First-principles data

crystal, symmetry, system, method, remark, result
Hf3Zr2Mn, Cmmm, "(100)-oriented surface, thickness t = 4.9 Å", rev-vdW-DF2, -, density of states within about 0.2 eV of the Fermi level 1.256 states/eV per atom
LaHBr2, P63/mmc, "sheet, 2 layers", HSE06+D3, -, theoretical smallest direct gap 5.157 eV
PtPd5, C2/m, "(010) surface, 4.1 Å film", optB86b-vdW, doubtful: it includes the strain energy of another functional's geometry, surface energy 2.05 J/m²
Zn4SeTeS2, Cm, -, PET-OMat-S (machine-learned potential), -, shear modulus (Hill average) 27.39 GPa; Young's modulus (Hill average) 70.70 GPa; highest zone-centre vibration of the computed cell 281.8 cm⁻¹; energy of mixing from Zn4SeTe3 and Zn4SeS3 in the Cm structure 34.50 meV/atom; Poisson's ratio (Hill average) 0.290; longitudinal speed of sound in a polycrystal 4.422 km/s
VMo3, Immm, "(010)-oriented surface, thickness t = 4.4 Å", LDA, -, density of states within about 0.2 eV of the Fermi level 1.338 states/eV per atom
RbNaSe, P4/nmm, "neutral oxygen interstitial, 24-atom host supercell", M05-2X, -, theoretical widest gap near the Fermi level 5.180 eV; theoretical gap between filled and empty levels 5.180 eV
Ca5Sn3H, Fmmm, "substitutional lead impurity at the calcium site (4-fold site), 1/20 substitution", PBEsol, -, density of states within about 0.4 eV of the Fermi level 0.407 states/eV per atom
YSeF, P-6m2, "substitutional arsenic impurity at the selenium site, 12.5% As-doped", r2SCAN, -, lattice constant a 3.963 Å; lattice constant c 4.049 Å; mean distance from the doped site to its 12 nearest neighbours 3.070 Å; change in volume per atom 0.488 %
Bi2Se3, P2_1/m, "(100)-oriented surface, thickness t = 21.7 Å", HSE06, -, electron affinity 4.42 eV
Sc2ZrN3, Immm, -, SevenNet-l3i5 (machine-learned potential), -, formation energy -1.91 eV per atom
MgIr2Sn2, P-3m1, -, PBEsol, without LO-TO splitting, highest zone-center phonon 301 cm⁻¹
NaCaCoH6, F-43m, "neutral calcium vacancy defect, 36-atom host supercell", r2SCAN+SOC, -, "net spin moment of the cell 1.995 μB; largest spin moment on one atom 0.576 μB; largest orbital moment on one atom, in size 0.037 μB"